Calculations on the gas-phase ligand exchange NiCp(NO) + AlCl3 → NiCl(NO) + AlCpCl2 with ωB97X-D3(BJ) (remark: spin-contaminated) yield a Ni–C bond distance (reacting bond, first reactant) of 2.14 Å, a BO_Mayer(Ni–C) of the reacting bond in reactant 1 of 1.74 and a Hirshfeld partial charge on the Ni atom of the first reactant of 0.17 e.
Calculations on the transition state of the gas-phase silylation Ni(EtCp)2 + SiH4 → Ni(EtCp)(SiH3) + EtCpH (triplet path; EtCpH: 1-ethylcyclopentadiene) with ωB97X-D3(BJ) yield a distance between the Ni and C atoms of the bond being broken of 2.15 Å, a Mayer bond order of the scissile nickel–carbon bond of 0.94, a distance between the H and Si atoms of the bond being broken of 2.00 Å, a Mayer bond order of the scissile hydrogen–silicon bond of 0.30, a r(Ni–Si) for the bond being formed of 2.38 Å and a Mayer bond order of the incipient Ni···Si bond of 0.62.